Q: What does rev-vdW-DF2 give for AlB2N3 in Cm?
A: The volume per atom is 9 Å^3/atom.

Task: estimate the SevenNet-l3i5 (machine-learned potential) result for HgCd3S3Se in Pm (-1.5% uniaxial strain along [001]).
Answer: strain energy per atom 0.788 meV atom⁻¹ and stress along the uniaxial loading direction (positive for tension) -0.603 GPa

Q: What does r2SCAN give for Ba2RuNbO6 in P4/mmm?
A: The D(E) averaged from about 0.2 eV below to about 0.2 eV above E_F is 0.196 states/eV per atom, the spin polarisation near the Fermi level is -72.96 % and the largest local magnetic moment (spin contribution) is 0.869 Bohr magnetons.

Q: What does PBE give for SrPbTiSnO6 in R3m (-1.5% uniaxial strain along [0001])?
A: The unit-cell edge length a is 5.723 Å, the unit-cell edge length c is 13.86 Å, the ρ_calc is 7.064 g/cc, the average nearest-neighbor distance is 2.135 Å, the minimum first-shell distance around Sr is 2.793 Å and the longest center-to-vertex distance in the Sr coordination polyhedron is 2.887 Å.

Q: What does PBE give for beta-Si3N4?
A: The hole eff. mass (directional harmonic avg.) is 1.039 m0.

Q: What does PBE give for Li3As in P6_3/mmc?
A: The theoretical electronic band gap is 0.7 eV.

Task: estimate the r2SCAN result for tetragonal LiH2N.
Answer: theoretical electronic band gap 3.9 eV

Task: estimate the SCAN result for Ag2Au3 in P4/mmm.
Answer: D(E) averaged from about 0.2 eV below to about 0.2 eV above E_F 0.258 states/eV per atom

Task: estimate the LAK result for SnAgAu2 in P-6m2 (-2% biaxial strain in the (0001) plane).
Answer: D(E) averaged from about 0.2 eV below to about 0.2 eV above E_F 0.400 states/eV per atom

Q: What does PBEsol give for SnSi2 in I-4m2 (-2.25% biaxial strain in the (001) plane)?
A: The unit-cell edge length a is 4.008 Å, the unit-cell edge length c is 17.77 Å, the ρ_calc is 4.068 g/cc, the average nearest-neighbor distance is 2.464 Å, the minimum first-shell distance around Sn is 2.543 Å and the longest center-to-vertex distance in the Sn coordination polyhedron is 2.554 Å.

Q: What does SevenNet-0 (machine-learned potential) give for Al3Ta3C5 in P6_3/mmc?
A: The compression modulus is 209 GPa.

Q: What does PET-OMat-S (machine-learned potential) give for CoRh in P-6m2 (+1% biaxial strain in the (0001) plane) (remark: without LO-TO splitting)?
A: The highest optical phonon frequency at Γ is 254 cm⁻¹.

Q: What does PBE give for Sn2Si4CGe5 in Cm (at 6 GPa)?
A: The D(E) averaged from about 0.4 eV below to about 0.4 eV above E_F is 0.134 states/eV per atom.

Q: What does PET-OMat-S (machine-learned potential) give for In2AuNi in C2/m?
A: The volume per atom is 20 Å^3/atom.

Q: What does r2SCAN give for WHfN2 in C2/m (remark: doubtful: it includes the strain energy of another functional's geometry)?
A: The formation energy is -1.0 eV atom⁻¹.

Q: What does r2SCAN give for Sn2Pd3Ni3 in Pmm2?
A: The formation energy is -0.2 eV atom⁻¹.

Q: What does MACE-MPA-0 (machine-learned potential) give for PtCrO2 in C2/m (+3.6% uniaxial strain along [001]) (remark: doubtful: it relaxed to a cell whose proportions differ from the given one's by over 8%)?
A: The strain energy per atom is 15.40 meV atom⁻¹ and the stress along the uniaxial loading direction (positive for tension) is 12.40 GPa.

Task: estimate the r2SCAN result for GeTiO4 in P21/c.
Answer: volume per atom 10 Å^3/atom

Q: What does MACE-MPA-0 (machine-learned potential) give for BiInCs2Cl6 in P4/mmm?
A: The elastic constant C44 is 2.51 GPa, the Poisson's ratio (Hill) is 0.347, the speed of sound (longitudinal, polycrystalline) is 2.799 km s⁻¹, the aggregate shear-wave velocity V_S is 1.353 km s⁻¹ and the Debye temperature from elastic wave velocities is 136.3 K.

Task: estimate the PBE0 result for FeBi2LaO6 in R3 (at 20 GPa).
Answer: theoretical electronic band gap 3.9 eV

Q: What does PBE give for B2PN in P-4m2?
A: The formation energy is -0.3 eV atom⁻¹.

Task: estimate the LDA result for ordered In0.8Al0.2P in R3m (-3% biaxial strain in the (0001) plane).
Answer: volume per atom 23 Å^3/atom

Q: What does PBE give for HfNbCN in P4/mmm (on the lattice of TiNbCN)?
A: The D(E) averaged from about 0.2 eV below to about 0.2 eV above E_F is 0.303 states/eV per atom and the average Fermi velocity is 8.985 10⁵ m/s.

Task: estimate the r2SCAN result for Ge2N2O in Cmc21.
Answer: formation energy -0.7 eV atom⁻¹